Computed values

HfZrN2 [P-6m2] / r2SCAN / atomic volume: 12 Å^3/atom
HgSb3 [Pm-3m] / LDA / atomic volume: 25 Å^3/atom